DFT results

| Compound | Space group | Functional | Computed band gap [eV] |
|---|---|---|---|
| monoclinic Tl7O2F3 | Cm | HSE06 | 1.4 |